{"formula": "orthorhombic FeNiPt5", "sg": "Imm2", "xc": "r²SCAN", "remark": "doubtful: it includes the strain energy of another functional's geometry", "formation energy referenced to the Immm phases of FeNi6 and FePt6 [meV per atom]": -33.69}
{"formula": "tetragonal Cs2PdHgCl6(100) surface", "sg": "I4/mmm", "case": "14.8 Å slab", "xc": "LDA", "remark": "doubtful: it includes the strain energy of another functional's geometry", "surface energy γ [J/m2]": 0.21}